DFT results

(100)-oriented SrInP surface (P4/nmm), 10.7-Å-thick slab | PBEsol | workfunction: 3.61 eV
Sc₂ZrGa₂, (101)-cut slab, slab thickness of about 12 Å, indexed in the ordered cell, Ga atoms nearest the surface replaced with Sn | HSE06 | workfunction: 3.47 eV
WPt2, (010) film, about 8 Å thick | r²SCAN | workfunction: 5.18 eV
Ti2STe3 (Pm), sheet, 2 layers | rVV10 (remark: doubtful) | workfunction: 5.08 eV
(001)-oriented La₂PdAs surface (Cmcm), 4.4-Å-thick slab | r²SCAN | workfunction: 2.77 eV
(001)-oriented TiNi₂Cu surface (Pmmn), 8.7-Å-thick slab | PBEsol | workfunction: 4.26 eV
NiAgCu2In2 (P3m1), (11-20) surface, 8.8 Å film | r²SCAN | workfunction: 4.43 eV
(110)-oriented TaNb₃Ru₄ surface (P4/mmm), 4.3-Å-thick slab | r²SCAN | workfunction: 4.38 eV
(001)-oriented ScZnIn₂ surface (Cmcm), 9.9-Å-thick slab | r²SCAN | workfunction: 3.99 eV
(112̄0)-oriented Hf₂TiVN₄ surface (R3̄m), 6.2-Å-thick slab | r²SCAN | workfunction: 3.19 eV
(100)-oriented SrPdZnGe₂ surface (I4̄m2), 8.5-Å-thick slab | PBEsol | workfunction: 3.85 eV
Ag5Cu4 (Fmmm), (010) surface, 8.1 Å film | r²SCAN | workfunction: 4.29 eV
BaCuSe₂, (001)-cut slab, slab thickness of about 9 Å, indexed in the ordered cell, Se atoms nearest the surface replaced with S | PBEsol | workfunction: 4.55 eV
RhPdZnGa (F-43m), (110) surface, 12.7 Å film | r²SCAN | workfunction: 4.83 eV
(112̄0)-oriented VGe₂ surface (P6₂22), 4.0-Å-thick slab | LDA | workfunction: 4.73 eV
(110)-oriented Pd₅Ag₄Zn surface (P4/mmm), 4.0-Å-thick slab | r2SCAN+D3(BJ)-ATM | workfunction: 4.75 eV